Simulation summary

## amorphous SiO2 with 4.1×10¹⁴ OH/cm², pentakis(dimethylamido)tantalum adsorbed, in-plane cell area 1.45 nm²
transition-state theory on rev-vdW-DF2//r²SCAN+rVV10 results
remark: not checked against measurements; one patch of a glass that a learned potential made; the slab has a lower form
Arrhenius activation energy of molecular desorption at 250 °C: 1.05 eV
log10 of the molecular desorption rate constant in s⁻¹ at 150 °C: 7.3
log10 of the molecular desorption rate constant in s⁻¹ at 250 °C: 9.7
log10 of the molecular desorption rate constant in s⁻¹ at 350 °C: 11.3
log10 of the molecular desorption rate constant in s⁻¹ at 450 °C: 12.4